Computed values

| crystal | space group | case | method | result |
|---|---|---|---|---|
| MnSeF | P3m1, no. 156 | strained +2.25% in shear between [11-20] and [1-100] | HSEsol | net magnetic moment 1.33 μB per atom |
| Li₅NCl₂ | Immm, no. 71 | - | hybrid DFT (HSE06) | calculated smallest direct gap 3.753 eV |